Task: estimate the rev-vdW-DF2 result for CpRh(COD)* -> (COD)Rh(cyclo[CCHCHCHCH])* + H* on rhodium(100) (cod: 1,5-cyclooctadiene).
Answer: breaking C-H bond distance at the TS 1.61 Å, magnitude of the imaginary vibrational wavenumber at the saddle point, slab kept rigid 809 cm-1, Q$_{ads}$^TS (Bader, net) -0.05 e and ZPE correction to the forward barrier -0.16 eV